Simulation summary

Pd<sub>2</sub>Cu<sub>2</sub>Co [P3m1] (P = 16 GPa) was studied in r2SCAN+SOC, where its magnetic moment per atom equals 0.47 μB/atom.
Within DFT-HSE06, PbCoFeCr [F-43m] is found to have a magnetic moment per atom of 2.31 μB/atom.
Within mBEEF, BiOsBa<sub>2</sub>O<sub>6</sub> [R-3] (P = 6 GPa) (remark: not the ground state) is found to have a magnetic moment per atom of 0.30 μB/atom.
Within optB86b-vdW, D019 GaFe<sub>3</sub> (ε<sub>biax</sub> = +1.6% in the (10-10) plane) is found to have a magnetic moment per atom of 1.62 μB/atom.
Within DFT-HSE06, FeAlSc<sub>6</sub>O<sub>2</sub> [Fm-3m] is found to have a magnetic moment per atom of 0.17 μB/atom.
CoPt2Ni [P2/m] (+2.4% biaxial strain in the (001) plane) was studied in LAK, where its magnetic moment per atom equals 0.86 μB/atom.
Mn<sub>2</sub>AuLa [R3m] was studied in DFT-HSE06 (remark: not the ground state), where its magnetic moment per atom equals 2.10 μB/atom.
Within EV93, MnBaSO [P2<sub>1</sub>/m] is found to have a magnetic moment per atom of 0.00 μB/atom.
VCuCdO<sub>4</sub> [Cm] was studied in mTASK, where its magnetic moment per atom equals 0.20 μB/atom.
Within AM05, Sn<sub>2</sub>Rh<sub>4</sub>VNb [Cmmm] (remark: not the ground state) is found to have a magnetic moment per atom of 0.22 μB/atom.
Within DFT-PBEsol, Co2Fe3 [C2/m] (-2.4% biaxial strain in the (001) plane) is found to have a magnetic moment per atom of 2.19 μB/atom.
Within OFR2, MnWV4 [F-43m] is found to have a magnetic moment per atom of 0.29 μB/atom.
HfCrAs<sub>2</sub> [P-3m1] (ε<sub>biax</sub> = +2% in the (0001) plane) was studied in SCAN, where its magnetic moment per atom equals 0.00 μB/atom.
Co3Ga2Ge [Cmmm] (+3.6% shear strain between [100] and [001]) was studied in DFT-PBEsol, where its magnetic moment per atom equals 0.24 μB/atom.
Sn<sub>3</sub>Al<sub>3</sub>Fe<sub>4</sub>Mn<sub>2</sub> [Imm2] was studied in AM05, where its magnetic moment per atom equals 0.98 μB/atom.
Within LDA+U, Rh<sub>6</sub>Gd<sub>2</sub>BC [Fm-3m] is found to have a magnetic moment per atom of 1.39 μB/atom.
Within r2SCANh, NiC<sub>2</sub>N<sub>2</sub>S<sub>2</sub> [C2/m] is found to have a magnetic moment per atom of 0.29 μB/atom.
Within r2SCAN+SOC, NiCo3 [Pm-3m] is found to have a magnetic moment per atom of 1.54 μB/atom.
In<sub>2</sub>MoNaF<sub>6</sub> [Fm-3m] was studied in DFT (LDA), where its magnetic moment per atom equals 0.30 μB/atom.
Within PBEsol+SOC, Zr2FeHg [P4/mmm] is found to have a magnetic moment per atom of 0.13 μB/atom.
spinel MgV2O4 [Fd-3m] (+2% biaxial strain in the (001) plane) was studied in optB88-vdW (remark: not the ground state), where its magnetic moment per atom equals 0.56 μB/atom.
GdKTe<sub>2</sub> [R-3m] (uniaxially strained by +0.8% along [0001]) was studied in r2SCAN0, where its magnetic moment per atom equals 1.75 μB/atom.
rhombohedral lanthanum orthoferrite was studied in r2SCAN+rVV10, where its magnetic moment per atom equals 0.97 μB/atom. When LaFeO3 (orthorhombic perovskite, Pnma) is measured, the saturation moment per atom is 0.0088 μB (single crystal, in a saturating field, weak ferromagnetic moment of canted antiferromagnet, bulk).
Within HISS, CoPt2 [C2/m] is found to have a magnetic moment per atom of 1.02 μB/atom.